Calculated properties

PET-OMAD-S (machine-learned potential) gives Ta3TiV2N6 [P-6] a shear modulus (Hill average) of 162.5 GPa, a Young's modulus (Hill average) of 407.5 GPa, an elastic constant C11 of 463.8 GPa, an elastic constant C12 of 214.8 GPa, an elastic constant C13 of 126.2 GPa and an elastic constant C33 of 620.3 GPa.

PET-OMat-S+D3(BJ) (machine-learned potential) predicts that trigonal Be1 Cd2 Se3 [P3m1] has a shear modulus (Hill average) of 18.07 GPa, a Young's modulus (Hill average) of 48.84 GPa, an elastic constant C11 of 72.74 GPa, an elastic constant C12 of 38.34 GPa, an elastic constant C13 of 41.24 GPa and an elastic constant C33 of 117.0 GPa.

Stillinger-Weber (force field) predicts that rhombohedral Cd6 Hg1 Se3 Te4 [R3m] has a shear modulus (Hill average) of 22.43 GPa, a Young's modulus (Hill average) of 58.02 GPa, an elastic constant C11 of 78.73 GPa, an elastic constant C12 of 31.71 GPa, an elastic constant C13 of 29.28 GPa and an elastic constant C33 of 82.67 GPa.

DFT-PBEsol predicts that trigonal ordered Rb0.5K0.5CuSe [P-3m1] has a shear modulus (Hill average) of 24.36 GPa, a Young's modulus (Hill average) of 60.67 GPa, an elastic constant C11 of 103.4 GPa, an elastic constant C12 of 39.17 GPa and an elastic constant C13 of 14.40 GPa.

PET-OMat-S (machine-learned potential) gives LaRhNi [Imma] a shear modulus (Hill average) of 35.53 GPa, a Young's modulus (Hill average) of 96.50 GPa, a Poisson's ratio (Hill average) of 0.358, a longitudinal speed of sound in a polycrystal of 4.134 km/s, a transverse speed of sound in a polycrystal of 1.944 km/s and an elastic Debye temperature of 250.0 K.

MACE-MPA-0 (machine-learned potential) predicts that tetragonal ordered In0.4Ga0.2Al0.4P [I-4m2] has a shear modulus (Hill average) of 38.68 GPa, a Young's modulus (Hill average) of 100.5 GPa, an elastic constant C11 of 144.1 GPa, an elastic constant C12 of 41.10 GPa, an elastic constant C13 of 66.30 GPa and an elastic constant C33 of 112.4 GPa.

DFT-PBEsol predicts that tetragonal ordered In0.8Ga0.2Sb [I-4] has a shear modulus (Hill average) of 22.21 GPa, a Young's modulus (Hill average) of 57.09 GPa, an elastic constant C11 of 69.24 GPa, an elastic constant C12 of 29.21 GPa, an elastic constant C13 of 34.33 GPa and an elastic constant C33 of 64.57 GPa.

SevenNet-0 (machine-learned potential) gives trigonal In3 Pd2 Rh1 [P-3m1] a shear modulus (Hill average) of 18.70 GPa, a Young's modulus (Hill average) of 53.57 GPa, an elastic constant C11 of 167.6 GPa, an elastic constant C12 of 118.9 GPa, an elastic constant C13 of 108.1 GPa and an elastic constant C33 of 177.4 GPa.

DFT (LDA) gives orthorhombic Br1 Cs2 H3 K2 [Pmmm] a shear modulus (Hill average) of 7.86 GPa, a Young's modulus (Hill average) of 19.99 GPa, a highest zone-centre vibration of the computed cell of 740.5 cm⁻¹, a Poisson's ratio (Hill average) of 0.271, a longitudinal speed of sound in a polycrystal of 2.913 km/s and a transverse speed of sound in a polycrystal of 1.633 km/s.

DFT-r2SCAN predicts that BeCuAlSe3 [Cm] has a shear modulus (Hill average) of 37.25 GPa, a Young's modulus (Hill average) of 95.72 GPa, a Poisson's ratio (Hill average) of 0.285, a longitudinal speed of sound in a polycrystal of 5.170 km/s and a transverse speed of sound in a polycrystal of 2.835 km/s.

PET-OMat-S (machine-learned potential) gives monoclinic Ag2 Cu1 Zn1 [C2/m] a shear modulus (Hill average) of 27.20 GPa, a Young's modulus (Hill average) of 74.81 GPa, a Poisson's ratio (Hill average) of 0.375, a longitudinal speed of sound in a polycrystal of 3.858 km/s, a transverse speed of sound in a polycrystal of 1.724 km/s and an elastic Debye temperature of 231.6 K.

PET-MAD-S 1.6 (machine-learned potential) predicts that Ga3Al3B2P8 [R3m] has a shear modulus (Hill average) of 59.86 GPa, a Young's modulus (Hill average) of 148.0 GPa, an elastic constant C11 of 174.6 GPa, an elastic constant C12 of 53.43 GPa, an elastic constant C13 of 42.83 GPa and an elastic constant C33 of 216.2 GPa.

PET-OMAD-S (machine-learned potential) predicts that cubic Co1 Pt3 Si8 [Pm-3m] has a shear modulus (Hill average) of 38.31 GPa, a Young's modulus (Hill average) of 106.4 GPa, a highest zone-centre vibration of the computed cell of 399.7 cm⁻¹, an energy of mixing from CoSi2 and PtSi2 in the Fm-3m structure of -14.52 meV/atom, a Poisson's ratio (Hill average) of 0.389 and a longitudinal speed of sound in a polycrystal of 5.114 km/s.

DFT-PBEsol gives Hg5Se3Te2 [Imm2] a shear modulus (Hill average) of 13.98 GPa, a Young's modulus (Hill average) of 38.14 GPa, a Poisson's ratio (Hill average) of 0.364, a longitudinal speed of sound in a polycrystal of 2.855 km/s, a transverse speed of sound in a polycrystal of 1.321 km/s and an elastic Debye temperature of 141.1 K.

SevenNet-0 (machine-learned potential) gives Ca3Sn2PbSe6 [C2/m] a shear modulus (Hill average) of 19.59 GPa, a Young's modulus (Hill average) of 51.51 GPa, a Poisson's ratio (Hill average) of 0.315, a longitudinal speed of sound in a polycrystal of 3.751 km/s, a transverse speed of sound in a polycrystal of 1.950 km/s and an elastic Debye temperature of 214.2 K.

PET-OMAD-S (machine-learned potential) predicts that rhombohedral Ta4 V1 [R-3m] has a shear modulus (Hill average) of 28.55 GPa, a Young's modulus (Hill average) of 81.21 GPa, an elastic constant C11 of 209.4 GPa, an elastic constant C12 of 156.4 GPa, an elastic constant C13 of 154.8 GPa and an elastic constant C33 of 210.8 GPa.